{"compound": "Sn3Ga8Te17", "space_group": "P4", "system": "light: sun, lifetime: 1, gap: HSE06, bands: semilocal", "method": "HSE06, with r2SCAN's spin-orbit correction", "calculated bandgap of the PV cell absorber [eV]": 1.32}